Simulation summary

## (11-20)-oriented Ta<sub>2</sub>W surface (P-3m1, #164), 9.1 Å thick layer
r2SCAN results
γ<sub>surf</sub>: 2.85 J/m2